Simulation summary

At the PBEsol ΔSCF on r²SCAN+rVV10 geometries level, a C atom (in C9H24HfN3; bonded to 2 H, N and C; one of 3 alike) of the adsorbed product of the step O-H* + Hf(NEtMe)4 → O-Hf(NEtMe)3* + HNEtMe on hydroxylated wurtzite ZnO(10-10) with 3.0 terminal OH, 3.0 bridging OH and 3.0 H2O per nm² (coverage 0.75 per nm²) (remark: its lab check passed, but had no case like this; the product may have lower forms) shows a C 1s binding energy (referenced to the vacuum level of the adsorbate-free surface, calibrated to one measured line) of 290.04 eV.
At the r²SCAN molecular dynamics level, the recoil ejection of Cl from the surface of initially bare TiN(100), then modified (N replaced by 3 Cl: 2.8 per nm²) (kick along the outward normal to the Cl atom, which has 3 Cl-Ti bonds to the surface and lies 1.02 Å below the highest atom, 0.71 nm² cell at 0 K, one trajectory after a recoil of 5.088 eV) (remark: the fragment may still share charge with the slab where its flight was stopped) shows a restoring force on Cl at 9.98 fs of 1.73 eV/Å, a restoring force on Cl at 21.4 fs of 1.94 eV/Å, a restoring force on Cl at 34.53 fs of 1.60 eV/Å, a restoring force on Cl at 47.16 fs of 1.23 eV/Å, a restoring force on Cl at 63.93 fs of 0.78 eV/Å and a restoring force on Cl at 83.58 fs of 0.43 eV/Å.
According to DFT-PBEsol, a single Mo adatom at a close-packed step of Pd(100) (remark: the adatom is metastable, as it's lower once it enters or rearranges the surface) has a ΔE(terrace → step foot) of -0.495 eV.
According to one-shot HSE06 on r²SCAN+rVV10 orbitals and geometries, a T-phase (P42/nmc) Hf0.5Zr0.5O2 (100) film with 8 layers of metal ions and vacuum on both sides (indexed on a 3.6 × 3.6 × 5.2 Å cell, Hf and Zr in alternate planes, 1×2 cell, bare) (remark: not checked against measurements; it may have no barrier to the lower form; only metastable; the k-mesh can miss a band edge) has a χ (from bulk CBM, face with higher E_vac) of 1.80 eV and a bulk-referenced electron affinity (lower-vacuum-level side) of 1.43 eV.
According to HSE06 on r²SCAN geometries, a Zn atom (bonded to 4 O; 3.49 Å from the defect) at an O vacancy holding one H (charge -1; as H on metal; the missing O was bonded to 2 Ga and 2 Zn; nearest metals Ga at 1.1 Å, Ga at 1.7 Å, Zn at 2.3 Å, Zn at 2.4 Å and Zn at 3.5 Å) in a-GaZnO (Ga:Zn = 1:1) (remark: such values missed their lab check; a learned potential made the glass; metals trap two of the electrons) has a ⁶⁷Zn quadrupole coupling constant (C_Q) of 20.3 MHz.
At the r²SCAN+rVV10 level, cation-deficient rocksalt Zn0.67Mg0.33O with 4.17% Al and 2.08% compensating vacancies on the cation sublattice (stress-free, one quasi-random Zn29Mg16Al2O48 cell) shows a volume per cation of 18.83 Å3.
At the rev-vdW-DF2 level, SiHOCH(CH3)2(ads) → CH3CH(CH3)O(ads) + SiH(ads) on C54-TiSi2(131), Si/Ti-terminated, Miller indices referred to axes a < b < c (remark: this method missed its lab check) shows a forward barrier Ea,fwd, referenced to the adsorbed reactant of 0.09 eV.
According to harmonic transition-state theory on rev-vdW-DF2, Al(CH3)3* → Al(CH3)2* + CH3* on CH3-precovered (8.6 nm⁻²) Al/Sc-terminated Al3Sc(111) (1.16 nm² cell) (remark: this method missed its lab check on clean surfaces' barriers; the barrier may be too high, as the path starts above the reactants' lowest state) has a log10(kf/s⁻¹) at 200 °C of -10.4, a log10(kf/s⁻¹) at 300 °C of -6.7, a log10(kf/s⁻¹) at 400 °C of -4.1, a log10 of the reverse rate constant in s⁻¹ at 300 °C, per site at unit coverages of 5.2 and a common logarithm of the reaction probability per surface collision from the gas phase at 300 °C, layer blocking not included of -18.8.
According to hybrid DFT (HSE06), C on O's site next to N on O's site in monoclinic ZrO2 (P21/c) (charge 0, spin 1/2, on the O site with 4 Zr at a mean 2.21 Å and the O site with 3 Zr at a mean 2.09 Å, about C1 symmetry, nucleus: Zr with 6 O at 2.08 to 2.21 Å and 1 C at 2.46 Å, 3.04 Å from the atom with the most spin) (remark: this charge is never the stable one; the isotropic part is numerically unsure by about 3 MHz; the isotropic part lacks core polarization) has a ⁹¹Zr hyperfine interaction tensor eigenvalue closest to zero of -52.0 MHz, an A(⁹¹Zr) principal value (middle in magnitude) of -52.4 MHz and a ⁹¹Zr principal hyperfine coupling constant of largest magnitude of -83.0 MHz.
At the rev-vdW-DF2//r²SCAN+rVV10 level, the etch step (*O)3SiF + Cl2(g) → (*O)2SiClF + *OCl (Cl2 breaking the Si-O back bond) on a-SiO2 with 4.1 surface OH sites per nm² (at the Si that starts bonded to F at 1.59, O at 1.60, O at 1.63 and O at 1.63 Å, whose 1.63 Å bond breaks, 1.45 nm² cell) (remark: not checked against measurements; one patch of a glass that a learned potential made; one site of one small amorphous model; the reference surface relaxed to a lower form; the surface is metastable, as it has a lower form) shows an adsorption energy E_ads before reaction (negative = exothermic) of -0.43 eV, a reaction energy from separated reactants to product of 0.44 eV and a ΔEr for the best of the sites examined (separated reactants to product) of 0.03 eV.
At the r²SCAN+rVV10 level, the etch step (*N)2SiF2 + HF(g) → (*N)SiF3 + *NH (HF breaking the Si-N back bond; once the site has reacted with 1 HF) on β-Si3N4(10-10) with surface group densities of 4.5 nm⁻² for NH2 and 4.5 nm⁻² for NH (1.32 nm² cell) (remark: not checked against measurements) shows an adsorption energy E_ads before reaction (negative = exothermic) of -0.93 eV and a reaction energy from separated reactants to product of -1.12 eV.
According to rev-vdW-DF2, an ordered monolayer of the thiol C11H24S (R-SH → RS* + ½ H2, R = undecyl) on pristine Al(111) (4.15 molecules per nm², 2 per cell) (remark: this kind of calculation missed its lab check; such tilts were far too large) has an average tail tilt angle from the surface normal of 42 deg.